Simulation summary

At the DFT (r2SCAN) level, Sb on the Pb site (SbPb) in SnPbS₂ in P4/mmm (on 1 of 8 sublattice sites) (remark: doubtful) shows a substitution energy of 1.72 eV.

According to HSE06@PBE, the (010) surface of Li₂GaAlO₄ in C2/m (t_film = 7.2 Å) has an ionization potential of 7.16 eV.

According to DFT (r2SCAN), defect chalcopyrite CdIn2Te4 in I-4 has a lattice constant a of 6.363 Å and a lattice constant c of 12.58 Å. Experimentally, CdIn2Te4 (I-4) has a = 6.2 Å.

At the MEAM (force field) level, PtCu in P4mm shows a volume of 13.5 Å³/atom.

According to HSE06@PBE, a free-standing 2D crystal of W₂MoS₆ has an ionization potential of 5.95 eV.

At the SCAN level, TaV₂NbO₁₀ in Amm2 shows a theoretical band gap of 1.81 eV.

At the DFT-LDA level, scandium orthoaluminate in R32 shows a formation energy of -3.78 eV/atom.

At the PBE+D3 level, CdZn₃SeSTe₂ in Cm shows a volume of 25.9 Å³/atom.

According to DFT (PBEsol), a neutral In vacancy (site 2 of 3) in In3AlN4 in P3m1 (32-atom cell) has a mean outward shift of the defect site's first shell of neighbours of 0.180 Å and a largest shift of a host atom of 0.322 Å.

At the HSE06@PBE level, the (100) surface of SnSiO4 in P-421m (4.5 Å film) shows an ionization potential of 9.33 eV.

According to DFT-LDA, ScAl₃O₆ in R3 (remark: doubtful: it includes the strain energy of another functional's geometry) has a formation energy of -3.49 eV/atom.

According to MEAM (force field), the (001) surface of bcc Fe in Im-3m (9.9 Å film) has a surface energy of 2.51 J/m2. When Fe (bcc, Im-3m) is measured, the mean surface energy is 2.1 J/m².